With HSE06+D3, we obtain for ClGaSe [P3m1] a magnetization M of 0.00 μB per atom.